PET-MAD-S 1.6+D3(BJ) (machine-learned potential) predicts that CaBiSbF₈ in #8 has a GH of 20.47 GPa, an E_VRH of 54.57 GPa, a Poisson's ratio (Voigt–Reuss–Hill average) of 0.333, a polycrystalline longitudinal elastic wave velocity vl of 3.931 km/s, a transverse sound velocity vt of the polycrystalline aggregate of 1.967 km/s and a Debye characteristic temperature from elastic data of 266.9 K.